1. Zn<sub>5</sub>MgS<sub>3</sub>Te<sub>3</sub> (P3m1, #156), neutral Zn<sub>Te</sub> (site 3 of 3), pure-element reservoirs, 36-atom supercell: r²SCAN formation energy 3.66 eV